Simulation summary

compound  space group  method  result
GdFeO3  P63cm  r²SCAN+U  maximum longitudinal piezoelectric strain coefficient 0.9 pC/N; maximum longitudinal piezoelectric stress coefficient 0.14 C/m²; largest thin-film transverse piezoelectric coefficient e31,f 0.09 C/m²; hydrostatic piezoelectric coefficient d_h 0.0 pC/N; lowest principal piezoelectric d coefficient (E ∥ polar axis) -0.6 pC/N; maximum shear-mode piezoelectric charge coefficient 1.0 pC/N
MgNiP2O7  C2  r²SCAN+U  maximum longitudinal piezoelectric strain coefficient 2.5 pC/N; maximum longitudinal piezoelectric stress coefficient 0.22 C/m²; largest thin-film transverse piezoelectric coefficient e31,f 0.53 C/m²; hydrostatic piezoelectric coefficient d_h 0.4 pC/N; lowest principal piezoelectric d coefficient (E ∥ polar axis) -0.9 pC/N; maximum shear-mode piezoelectric charge coefficient 6.8 pC/N
rhombohedral BiFeO3  R3c  r²SCAN+U  maximum longitudinal piezoelectric strain coefficient 86.3 pC/N; maximum longitudinal piezoelectric stress coefficient 4.97 C/m²; largest thin-film transverse piezoelectric coefficient e31,f 5.82 C/m²; hydrostatic piezoelectric coefficient d_h 27.9 pC/N; lowest principal piezoelectric d coefficient (E ∥ polar axis) 5.4 pC/N; maximum shear-mode piezoelectric charge coefficient 166.7 pC/N
Gd2WO6  P212121  r2SCAN meta-GGA  maximum longitudinal piezoelectric strain coefficient 2.3 pC/N; maximum longitudinal piezoelectric stress coefficient 0.26 C/m²; largest thin-film transverse piezoelectric coefficient e31,f 0.68 C/m²; hydrostatic piezoelectric coefficient d_h 0.0 pC/N; maximum shear-mode piezoelectric charge coefficient 11.3 pC/N